r2SCAN-D4/SMD//B3LYP-D4 predicts that the aqueous cleavage of the Si-H bond of Si(OH)3-H by acid hydrolysis with H3O⁺ (3 further explicit waters, etchant at 1 mol/L, associative path) (remark: this method missed its lab check; probably too high, as the hydronium must stay beside the bond) has a Gibbs free energy of the reactant complex relative to the separated reactants at 25 °C of 21.7 kJ mol⁻¹, a free energy of intermediate 1 (adduct) at 25 °C with respect to the separated reactants of 61.9 kJ mol⁻¹, a G(INT2, adduct) − G(separated reactants) at 25 °C of 58.7 kJ mol⁻¹ and a Gibbs energy of the third transition state relative to the separated reactants (Si-H breaks and 2 H transfers, 25 °C) of 99.6 kJ/mol. harmonic transition-state theory on r2SCAN+rVV10//rev-vdW-DF2 gives the reaction MoOCl3* + Si* → MoOCl2* + SiCl* on Mo(110) precovered with 10.7 Si per nm² (1.12 nm² cell) (remark: the same calculation in rev-vdW-DF2 missed its lab check on clean surfaces' barriers; the surface itself rearranges; an adsorbed state may be short-lived; may be too fast, as any rise to the separated fragments isn't counted) a log10 of the forward rate constant in s⁻¹ at 200 °C, per site at unit coverages of 7.9, a log10 of the forward rate constant in s⁻¹ at 300 °C, per site at unit coverages of 8.7 and a log10 of the forward rate constant in s⁻¹ at 400 °C, per site at unit coverages of 9.3. CCSD(T)//ωB97X-D3(BJ) predicts that the gas-phase ion-pair formation e⁻ + PH2(NMe2) → PH2⁻ + NMe2⁺ (rearranged) + e⁻ (remark: not checked against measurements) has a thermochemical onset at 0 K of 7.32 eV. r2SCAN ΔSCF predicts that the Au-Li pair (Au(Si)–Liᵢ) in diamond cubic Si (#227) (charge -2, atom: Li with 1 Au at 2.40 Å and 9 Si at 2.48 to 2.76 Å, part of the defect) (remark: such values missed their lab check, which had only other elements; one k-point can split like atoms by about 0.3 eV) has a Li 1s binding energy minus that of interstitial lithium in charge state +1 of -1.81 eV, an initial-state contribution to the Li 1s core-level shift relative to interstitial Li in charge state +1 of -1.74 eV and a core-hole screening contribution to the Li 1s binding-energy shift with respect to the lithium interstitial with charge +1 of -0.07 eV. RPBE ΔSCF on r2SCAN+rVV10 geometries gives a C atom (bonded to 2 H and O, and to Ti of the surface) of intact adsorbed HCHO on bare TiN(100) (coverage 0.86 per nm²) (remark: its lab check passed, but had no case like this) an EB(C 1s) (EF = 0, calibrated to one experimental line) of 284.36 eV. RPBE//rev-vdW-DF2 gives CH₃C(C)NCCHN* → CH₃C(C)NC* + HCN* on the Al/Co-terminated CoAl(110) surface with 14.3 preadsorbed Al atoms/nm² (0.91 nm² of surface per periodic cell) (remark: not checked against measurements; an adsorbed state may be short-lived) a ΔE_rxn (species adsorbed separately) of 0.62 eV. r2SCAN meta-GGA predicts that one boron atom introduced into the amorphous Ti₃₇Al₂₇C₃₆ structure (in one cell, at the most stable site, with nearby atoms C 1.53, C 1.68, Ti 2.23, Ti 2.32, Ti 2.38, Ti 2.40, Ti 2.41, Ti 2.54, Ti 2.66 Å away) (remark: a most stable site has a host atom moved to another place, and a lower one may have been missed; a learned potential made the glass) has a vibration frequency of the softest of the three boron modes in a static host of 486 cm-1, a ν2 of B (fixed host, ν1 ≤ ν2 ≤ ν3) of 601 cm-1 and a boron vibrational wavenumber in the fixed host (highest of three modes) of 848 cm-1. PBEsol ΔSCF on r2SCAN+rVV10 geometries gives a surface In atom (bonded to 4 O and F, and to Cl of the adsorbate; 1.2 Å below the adsorbate-free surface's top heavy atom) beside reacted SiMe3Cl (split into C3H9FSi (with F from the slab, with no bond to the surface) and Cl (on In)) on fluorinated bixbyite-type In₂O₃(111) with 3.4 F atoms/nm² in bridge sites (areal coverage of 0.56 per square nanometer) (remark: its lab check passed, but had no case like this; its calibration, in a metal, may not carry over; other products may be lower) an In 3d5/2 binding energy (referenced to the vacuum level of the adsorbate-free surface, calibrated to one measured line) of 450.24 eV. transition-state theory on rev-vdW-DF2//r2SCAN+rVV10 predicts that the etch step (*N)3Si(NH2) + HF(g) + HF(g) → (*N)2SiF(NH2) + *NH + HF(g) (HF breaking the Si-N back bond, with a second HF as the proton's relay) on amorphous Si3N4 with 4.3 NH2 and 4.3 NH per nm² (at one SiN₄ unit with initial-state Si–N distances of 1.73, 1.73, 1.79 and 1.79 Å, lateral cell area 1.16 nm²) (remark: r2SCAN+rVV10 missed its lab check on barriers; a higher saddle may lie on the way; its edge-sharing tetrahedra may be unusually reactive; one patch of a glass that a learned potential made; one site of one small amorphous model; the saddle may be that of another motion; the surface is metastable, as it has a lower form; this method's largest rise lies between other states) has a base-10 logarithm of the forward rate constant in s⁻¹ at 25 °C, with the adsorbed state as the initial state of -0.5, a base-10 logarithm of the forward rate constant in s⁻¹ at 250 °C, with the adsorbed state as the initial state of 5.1 and a base-10 logarithm of the forward rate constant in s⁻¹ at 600 °C, with the adsorbed state as the initial state of 8.1. LAK on r2SCAN geometries gives an O atom (bonded to 3 Ga; 3.22 Å from the defect) at an O vacancy (charge +2; the missing O was bonded to 3 Ga; nearest metals Ga at 1.9 Å, Ga at 2.2 Å, Ga at 2.9 Å, Ga at 3.0 Å and Ga at 3.2 Å) in amorphous Ga₂O₃ (a-Ga₂O₃) (remark: such values missed their lab check; a learned potential made the glass; includes a lasting rearrangement of the glass) a C_Q (e²qQ/h) of ¹⁷O of 5.80 MHz. HSE06 ΔSCF on r2SCAN+rVV10 geometries gives a surface O atom (bonded to H and 3 La; 0.2 Å below the adsorbate-free surface's top heavy atom) beside reacted SiHCl3 (split into Cl2HSi (on O) and Cl (on La)) on hydroxylated hexagonal La2O3(0001), with 10.0 OH per nm² (coverage 0.83 per nm²) (remark: its lab check passed, but had no case like this; one of several forms of this termination; the surface is metastable, as it has a lower form; the substrate's O line converged slowly; other products may be lower; a little less sure, as it converged slowly) an O 1s binding energy shift relative to the substrate peak of 1.99 eV. RPBE//r2SCAN+rVV10 gives the reaction Hf(CH3)3* + F* → Hf vacancy + HfF(CH3)3(g) at a top Hf atom (originally bonded to 6 F) on (1̄11) surface of HfF₄ (simulation cell with a 1.78 nm² cross-section parallel to the surface) (remark: not checked against measurements) an energy required for desorption of the etch product of 0.30 eV. r2SCAN meta-GGA gives an O atom (neighbours Zn at 1.93 Å (which has 4 O), Zn at 2.02 Å (4 O), In at 2.18 Å (6 O), In at 2.29 Å (4 O); 3.2 Å from the defect) at an O vacancy holding one H (charge -1; as H on metal; the missing O was bonded to 2 In and 2 Zn; nearest metals Zn at 1.9 Å, In at 2.1 Å, In at 2.3 Å, Zn at 2.7 Å and Zn at 3.2 Å) in amorphous indium zinc oxide with an atomic In:Zn ratio of 1:2 (remark: not checked against measurements; a learned potential made the glass; it may ionize in a larger cell; metals trap two of the electrons, and in HSE06 such forms are almost never as stable as charge +1; without the cell's charged background, about 0.2 eV higher per unit of positive charge; with the core hole its sign may differ) an O 1s XPS binding energy shift (initial-state approximation) referenced to the mean of all O sites in the defect-free film of -0.22 eV and an initial-state chemical shift of the O 1s XPS binding energy from the same atom's defect-free value of -0.43 eV. r2SCAN+rVV10 predicts that a surface C atom (bonded to 3 C, and to Al of the adsorbate; 0.1 Å above the adsorbate-free surface's top heavy atom) beside reacted AlMe2Cl (split into CH2AlCl (on C), CH3 (on C) and H (on C)) on bare diamond(100), with symmetric dimers (2×1) (areal coverage of 0.99 per square nanometer) (remark: other products may be lower) has a C-C bond length (min) of 1.52 Å, a max. C-C bond distance of 1.65 Å and an interatomic distance of the C-Al bond (substrate to adsorbate) of 1.96 Å. r2SCAN+rVV10//rev-vdW-DF2 gives the decomposition of surface-bound CH₂C(O)CHC(CH)O to surface-bound CHC(O)CHC(CH)O and hydrogen adatom on Ir(100) (remark: not checked against measurements) a ΔE_rxn (species adsorbed separately) of -0.15 eV. r2SCAN ΔSCF predicts that a Ga atom (neighbours O at 1.82, 1.82, 1.83 and 1.84 Å; nearest metal Ga at 2.81 Å; 2.44 Å from the defect) at interstitial H (charge +1; as a hydroxyl; nearest metals Ga at 2.4 Å, Zn at 2.6 Å, Ga at 2.7 Å, Ga at 2.9 Å and Zn at 3.0 Å) in amorphous InGaZnO_x (In/Ga/Zn molar ratio 1/3/2) (remark: not checked against measurements; a learned potential made the glass; without the cell's charged background, about 0.2 eV higher per unit of positive charge) has a Ga 2p core-level shift (CLS) from the mean Ga binding energy in the pristine film of 0.46 eV.